Computed values

Crystal	System	Theory	Remark	Stable charge across the gap of amorphous InGaZnO4 [e]
Ga_Si near the interface of an a-SiO₂ layer on a-InGaZnO₄ (model #2)	1.6 Å deep in the a-SiO₂ layer measured from interface 1, bonded to 4 O	DFT-r2SCAN	one site in one model; shallow levels aren't counted	-1
In on Al's site near the interface of amorphous Al2O3 on amorphous InGaZnO4	1.4 Å into the amorphous Al2O3 from interface 2, at a site bonded to 4 O	DFT-HSE06	one site in one model; shallow levels aren't counted	0.00